Calculated properties

crystal & symmetry & functional & result \\
\hline
Y$_3$ONS$_2$ & No. 12 & r²SCAN & bulk modulus K 90 GPa \\
NiCoAs2S2 & P21 & r²SCAN & E$_f$ -0.4 eV atom⁻¹ \\